Simulation summary

In4Al2P3As3 in Pmm2; DFT (PBEsol); lowest q = 0 optical phonon frequency ν_opt (minus sign if imaginary): 41.67 1/cm
WSSe in Pm, -2.4% (001) biaxial strain; PBE+D3(BJ); lowest q = 0 optical phonon frequency ν_opt (minus sign if imaginary): 28.62 1/cm
Hg5SSe2Te2 in Imm2; Stillinger-Weber (force field); lowest q = 0 optical phonon frequency ν_opt (minus sign if imaginary): 32.23 1/cm
PbCu2S2 in I4/mmm; PET-OMat-S (machine-learned potential); lowest q = 0 optical phonon frequency ν_opt (minus sign if imaginary): -41.68 1/cm
AlSb in Pa-3; AM05; lowest q = 0 optical phonon frequency ν_opt (minus sign if imaginary): 52.99 1/cm
WNbS3Se in Cm; GFN1-xTB (tight binding); lowest q = 0 optical phonon frequency ν_opt (minus sign if imaginary): 22.59 1/cm
Ba2SrZr3O9 in Cmmm; rigid-ion Morse (force field); lowest q = 0 optical phonon frequency ν_opt (minus sign if imaginary): 72.15 1/cm
KLaHf2O6 in P4/mmm, at p = 1.5 GPa; r2SCAN+D3(BJ)-ATM; lowest q = 0 optical phonon frequency ν_opt (minus sign if imaginary): -41.83 1/cm